Calculated properties

Calculations on TaNbCN (space group #174) with DFT (PBEsol) yield an elastic stiffness c33 of 631.0 GPa, an elastic stiffness c44 of 149.1 GPa and a Poisson's ratio ν_H in the Hill approximation of 0.292. Calculations on SnSi2Ge3 (space group I-4m2) with DFT (PBEsol) yield an elastic stiffness c33 of 117.0 GPa and an elastic stiffness c44 of 55.22 GPa. Calculations on ordered Ta0.5Nb0.5Ru (space group #123) with DFT (PBE) yield an elastic stiffness c33 of 341.6 GPa, an elastic stiffness c44 of 71.49 GPa, a Poisson's ratio ν_H in the Hill approximation of 0.340, a polycrystalline longitudinal elastic wave velocity v_l of 5.304 km/s, a polycrystalline shear wave velocity of 2.611 km/s and a Debye temperature derived from elastic moduli of 345.8 K. With DFT (PBEsol), we obtain for Ti3C2F (space group #115) an elastic stiffness c33 of 236.2 GPa and an elastic stiffness c44 of 65.73 GPa. With DFT (LDA), we obtain for GeSi2C2Sn (space group P3m1) an elastic stiffness c33 of 294.1 GPa and an elastic stiffness c44 of 49.12 GPa. Calculations on NaSbSSe (space group #160) with DFT (PBE) yield an elastic stiffness c33 of 56.13 GPa, an elastic stiffness c44 of 21.02 GPa, a Poisson's ratio ν_H in the Hill approximation of 0.255, a polycrystalline longitudinal elastic wave velocity v_l of 4.051 km/s, a polycrystalline shear wave velocity of 2.323 km/s and a Debye temperature derived from elastic moduli of 263.4 K. With DFT (PBE), we obtain for ordered Hf0.5Ti0.5Sb0.5P0.5 (space group #186) an elastic stiffness c33 of 193.5 GPa and an elastic stiffness c44 of 111.3 GPa. Calculations on AgCuAl3 (space group P3m1) with DFT (PBEsol) yield an elastic stiffness c33 of 186.2 GPa and an elastic stiffness c44 of 28.29 GPa. With DFT (PBEsol), we obtain for ScTaC2 (space group #166) an elastic stiffness c33 of 454.4 GPa and an elastic stiffness c44 of 189.7 GPa. Calculations on calcium zirconate (space group #156) with DFT (PBE) yield an elastic stiffness c33 of 170.1 GPa, an elastic stiffness c44 of 78.87 GPa, a Poisson's ratio ν_H in the Hill approximation of 0.383, a polycrystalline longitudinal elastic wave velocity v_l of 6.359 km/s, a polycrystalline shear wave velocity of 2.770 km/s and a Debye temperature derived from elastic moduli of 396.9 K. Calculations on CoAuAgGa (space group #99) with DFT (PBEsol) yield an elastic stiffness c33 of 161.7 GPa, an elastic stiffness c44 of 62.25 GPa, a Poisson's ratio ν_H in the Hill approximation of 0.370, a polycrystalline longitudinal elastic wave velocity v_l of 4.039 km/s, a polycrystalline shear wave velocity of 1.835 km/s and a Debye temperature derived from elastic moduli of 252.4 K. With DFT (PBE), we obtain for ScGaBiAlO6 (space group #146) an elastic stiffness c33 of 203.7 GPa, an elastic stiffness c44 of 63.62 GPa, a largest normal-mode wavenumber at the simulation cell's Brillouin-zone center of 658.6 cm⁻¹, an excess enthalpy over a mechanical mixture of R3 ScGa2AlO6 and R3 ScBi2AlO6 of -13.23 meV atom⁻¹, a Poisson's ratio ν_H in the Hill approximation of 0.288 and a polycrystalline longitudinal elastic wave velocity v_l of 6.009 km/s. With DFT (PBEsol), we obtain for ordered Ta0.5Nb0.5N (space group #187) an elastic stiffness c33 of 833.0 GPa and an elastic stiffness c44 of 244.8 GPa. With DFT (PBEsol), we obtain for ordered Ge0.25Sn0.375Si0.375 (space group #160) an elastic stiffness c33 of 128.6 GPa, an elastic stiffness c44 of 34.95 GPa and a largest normal-mode wavenumber at the simulation cell's Brillouin-zone center of 373.6 cm⁻¹. Calculations on WC-type tantalum carbide with DFT (PBE) yield an elastic stiffness c33 of 765.3 GPa and an elastic stiffness c44 of 74.02 GPa. Calculations on CdAlGaSe4 (space group I-4) with DFT (PBEsol) yield an elastic stiffness c33 of 51.77 GPa, an elastic stiffness c44 of 30.27 GPa, a largest normal-mode wavenumber at the simulation cell's Brillouin-zone center of 359.4 cm⁻¹, an excess enthalpy over a mechanical mixture of I-4 CdGa2Se4 and I-4 CdAl2Se4 of 0.281 meV atom⁻¹, a Poisson's ratio ν_H in the Hill approximation of 0.267 and a polycrystalline longitudinal elastic wave velocity v_l of 3.601 km/s.